With LAK on r²SCAN geometries, we obtain for a Ga atom (bonded to 4 O; 3.89 Å from the defect) at interstitial H (charge -1; as H on metal; nearest metals Ga at 1.7 Å, In at 1.9 Å, In at 2.4 Å, Ga at 2.9 Å and Ga at 3.4 Å) in a-In-Ga-O (cation ratio In:Ga = 1:2) (remark: such values missed their lab check; a learned potential made the glass; usually not the lowest form at this charge; the sign means little, as η is near 1) a ⁷¹Ga C_Q of -11.9 MHz.
Calculations on a Ga atom (bonded to 5 O; 3.42 Å from the defect) at interstitial H (charge +1; as a hydroxyl; nearest metals Ga at 2.3 Å, In at 2.6 Å, Ga at 2.8 Å, Ga at 2.8 Å and Ga at 2.9 Å) in a-InGaZnO (In:Ga:Zn = 1:2:1) with r2SCAN meta-GGA (remark: such values missed their lab check; a learned potential made the glass) yield a ⁷¹Ga C_Q of -15.3 MHz and an electric-field-gradient (EFG) asymmetry η of 0.12.
With LAK on r²SCAN geometries, we obtain for a Ga atom (with a share of the trapped electrons; neighbours O at 1.88, 1.92 and 1.97 Å; nearest metal In at 2.64 Å; 1.49 Å from the defect) at an O vacancy (charge 0; the missing O was bonded to 1 In and 2 Ga; nearest metals In at 1.4 Å, Ga at 1.5 Å, Ga at 2.5 Å, In at 3.4 Å and Ga at 3.6 Å) in a-In-Ga-O (cation ratio In:Ga = 1:5) (remark: such values missed their lab check; a learned potential made the glass) a ⁷¹Ga C_Q of -14.7 MHz and an electric-field-gradient (EFG) asymmetry η of 0.38.
With r²SCAN with semicore states, we obtain for a Ga atom (bonded to 4 O at 1.82 to 1.85 Å) (the higher in coupling of 2 such) in a-InGaZnO (In:Ga:Zn = 1:4:1) (melt-quench model no. 4, without defects) (remark: such values missed their lab check; a learned potential made the glass) a ⁷¹Ga C_Q of 14.5 MHz.